Calculated properties

Sc7CuCl12 (space group R-3) | r²SCAN | shortest Cu–Sc bond length 2.47 angstrom | shortest Sc–Cl bond length 2.57 angstrom
Zr5Ga2Si2 (space group Cmce) | r²SCAN (remark: elastically unstable) | elastic modulus c11 226 GPa | elastic modulus c12 62.6 GPa | elastic modulus c13 69.6 GPa | elastic modulus c22 227 GPa | elastic modulus c23 68.2 GPa | elastic modulus c33 235 GPa
KPH2Cl8 (space group P-1) | r2SCAN+rVV10 | DOS effective mass md* of the conduction band 4.0 m_e | conduction-band effective DOS at 300 K 2e+20 per cm³ | energy separation to the next conduction band 3.28 eV | mh* 5.2 m_e | hole density-of-states effective mass 7.7 m_e | effective density of states for holes at T = 300 K 5.4e+20 per cm³
AuPd9Ca3B2 (space group P-3m1) | r²SCAN | density of states at the Fermi level 0.27 per eV per atom
Ag2Ti (space group P6/mmm) | r²SCAN | density of states at the Fermi level 0.76 per eV per atom
LiSr2ReO6 (space group I4/m) | r²SCAN | effective mass of electrons 1.20 m_e
ZnCuNiMn (space group F-43m) | r²SCAN | electron occupation of the 3d subshell per zinc atom 10 | occupied Zn 3d band centre relative to EF -7.44 eV
FeCl3F4 (space group P-1) | r2SCAN+U+rVV10 | magnetic moment 0.00 μB/atom